Formula & Symmetry & Case & Theory & Result \\
\hline
MgTiSiO$_5$ & P1 & substitutional Bi on the Mg site (BiMg) (site 2 of 2), substitution level 1/4 & DFT-PBEsol & total spin magnetic moment of the cell 1 μB; maximum atom-resolved spin moment 0.360 μB \\
Ba$_6$PtS$_5$ & C2/m & substitutional P on the S site (PS) (site 3 of 3), substitution level 1/15 & rMS-RPBEl & total spin magnetic moment of the cell 0.999 μB \\